Simulation summary

| formula | symmetry | case | theory | remark | ⁹¹Zr quadrupole coupling constant CQ [MHz] | ∫(ρ↑ − ρ↓) dV over the atom's Voronoi cell [electrons] |
|---|---|---|---|---|---|---|
| monoclinic ZrO2 | P21/c | La on Zr's site next to Si on Zr's site, charge 0, spin 1/2, about C1 symmetry, nucleus: Zr with 7 O at 2.08 to 2.27 Å, 2.27 Å from the atom with the most spin | DD-PBE0 on HSE06 geometries | a lower, rearranged state exists | -35.1 | -0.014 |